Simulation summary

formula	case	theory	remark	thermochemical threshold energy at 0 K [eV]
gas-phase dissociative ionization e⁻ + GaMe2(AsH3) → GaMe(AsH3)⁺ + CH3 + 2 e⁻	-	CCSD(T)//ωB97X-D3(BJ)	not checked against measurements	8.61
the gas-phase dissociative ionization e⁻ + Ru(C4H6)(CO)3 → Ru(CO)3⁺ + 1,3-C4H6 + 2 e⁻	ligand: butadiene	PBE0-D3(BJ)//ωB97X-D3(BJ)	not checked against measurements	10.22